| Crystal | Symmetry | Case | Theory | Remark | Result |
|---|---|---|---|---|---|
| Hf2TiO6 | P4_2/mnm | - | HSE06 hybrid DFT | - | theoretical band gap E_g 4.31 eV |
| MnNb11As2Te14 | Pm | - | r2SCAN meta-GGA | - | bulk modulus B_0 56 GPa |
| CsNaSr6Nb16O32 | Pm | - | r2SCAN meta-GGA | - | mass density 5.73 g/cm3; cohesive energy (E_coh) 6.49 eV/atom |
| Ni4GeO6 | Pmma | - | r²SCAN+U | - | net magnetic moment μ 0.00 Bohr magnetons per atom |
| MnCo4Pt3 | R-3m | - | r2SCAN meta-GGA | - | average volume per atom 13.2 Å³ per atom |
| Ni8Al2Si | P4/mmm | - | r2SCAN meta-GGA | - | average volume per atom 11.3 Å³ per atom |
| NaSbTe2 | C2/c | - | r²SCAN+rVV10 | - | ΔH_f -0.53 eV/atom |
| Na2Sr5Ca4Sn3O4 | Cmmm | - | RPBE | −0.50 eV and −0.46 eV on other faces | E_ad of N using RPBE -0.20 eV |
| CdGa32Al3N36 | P3m1 | neutral N vacancy | r2SCAN meta-GGA | - | ΔM_tot per vacancy -0.80 μB |
| PbHfO3 | R-3c | - | r²SCAN+U | - | net magnetic moment μ 0.00 Bohr magnetons per atom |
| CuSiO3 | C2/m | - | r²SCAN+U+rVV10 | - | highest magnetic moment on any atom 0.73 μB; μ_0M_s 0.04 T; energy gain of the FM state over the most stable alternative spin configuration -1 meV per magnetic atom |
| TiPd4Zn3 | Im-3m | - | r2SCAN meta-GGA | - | modulus of rigidity 32 GPa; Young's modulus of elasticity 91 GPa |
| BaSc4SnSbTe4 | P2/m | - | r2SCAN meta-GGA | - | modulus of rigidity 19 GPa; Young's modulus of elasticity 50 GPa |
| Hg2Ta2O7 | P3_121 | - | r2SCAN meta-GGA | - | net magnetic moment μ 0.00 Bohr magnetons per atom |
| ZnSnGeO5 | Pnnm | - | HSE06 hybrid DFT | - | theoretical direct band gap 2.81 eV; theoretical band gap with SOC 2.64 eV |
| CsRbSc2O4 (001) | P4/nmm | - | r²SCAN+rVV10 | - | valence band maximum below the vacuum level 3.02 eV |